A sheet of ordered TiS0.5Se1.5 was studied in r2SCAN meta-GGA, where its work function equals 5.42 eV. Within DFT (PBEsol), a sheet of Nb2ReS6 is found to have a work function of 5.73 eV. A sheet of ZrSnS2Se2 (-1% in-plane biaxial strain) was studied in DFT (PBEsol), where its work function equals 6.07 eV. Within DFT (PBEsol), a sheet of VSe2 (+3% uniaxial strain along the shortest lattice vector, other dimensions fixed) is found to have a work function of 5.11 eV.